Computed values

* tetragonal HfPd6Al in P4/mmm, #123: optPBE-vdW density of states within about 0.4 eV of the Fermi level 0.450 states/eV per atom
* rhombohedral Ti2SbS in R3m, #160, neutral Sb self-interstitial, 52-atom cell: r2SCAN density of states within about 0.4 eV of the Fermi level 0.712 states/eV per atom
* hexagonal Ba5Ga5Sn in P-6m2, #187, neutral Sn on the Ga site (4-fold site), 33-atom cell: PBEsol density of states within about 0.4 eV of the Fermi level 0.421 states/eV per atom
* monoclinic Ti5V3C4 in Cm, #8: HSE06 density of states within about 0.4 eV of the Fermi level 0.489 states/eV per atom
* monoclinic Sr3Ag9In2 in C2/m, #12, La-for-Sr substitution (18-fold site), 1 in 6: rMS-RPBEl density of states within about 0.4 eV of the Fermi level 0.437 states/eV per atom
* cubic Nb6RhAu in Pm-3, #200, Zr-for-Nb substitution, 1 in 24: r2SCAN density of states within about 0.4 eV of the Fermi level 0.934 states/eV per atom
* tetragonal V4N5 in I4/m, #87: PBEsol density of states within about 0.4 eV of the Fermi level 0.543 states/eV per atom
* orthorhombic Ag4Zn3 in Cmmm, #65, neutral Ag vacancy defect (15-fold site), 28-atom cell: r2SCAN density of states within about 0.4 eV of the Fermi level 0.309 states/eV per atom